formula & system & functional & remark & tilt of the tails from the surface normal [degrees] \\
\hline
(111) face of bare aluminum & ordered monolayer of the phosphonic acid C6H2F5O3P (R-PO(OH)2 → RPO3H* + ½ H2, R = pentafluorophenyl), surface density 2.9 molecules per nm², 1 in each cell & rev-vdW-DF2 & this kind of calculation missed its lab check; such tilts were far too large & 41 \\